Calculated properties

- Sr2Si2Se5 (space group P21/c), Si vacancy, site 4e at 0.49 0.02 0.69: HSE06 (remark: further charges may be stable) (0/2+) charge transition level above the VBM 0.72 eV, (0/2+) charge transition level below the CBM 2.13 eV, (2-/0) charge transition level above the VBM 1.78 eV, (2-/0) charge transition level below the CBM 1.07 eV, (4-/2-) charge transition level above the VBM 2.38 eV, (4-/2-) charge transition level below the CBM 0.47 eV